Computed values

formula, space group, theory, remark, alloy formation enthalpy from the Cmc21 parent compounds Li2SnS2Se and Li2PbS2Se [meV/atom]
Li4SnPbS4Se2, Cm, TM, doubtful: it includes the strain energy of another functional's geometry, -0.910